First-principles data

Task: estimate the r2SCAN ΔSCF on r2SCAN+rVV10 geometries result for a C atom (bonded to 3 F and C; one of 2 alike) of intact adsorbed hexafluoroacetylacetone (enol) on bare hexagonal La2O3(0001) (coverage 0.83 per nm²) (remark: not checked against measurements).
Answer: initial-state part of the C 1s shift (relative to C bonded to 3 F and C in gaseous Hhfac, a mean over 2 such atoms) -1.04 eV

Task: estimate the r2SCAN ΔSCF on r2SCAN+rVV10 geometries result for a C atom (bonded to 2 O, and to O of the surface) of intact adsorbed CO2 on amine-functionalized monoclinic HfO2(001) bearing 3.8 bridging NH2 and 3.8 bridging OH groups per square nanometer (at a coverage of 0.95/nm²) (remark: not checked against measurements; the surface is metastable, as it has a lower form; at best metastable, as a reacted form is lower).
Answer: C 1s initial-state shift vs. C bound to 2 O in CO2(g) -1.37 eV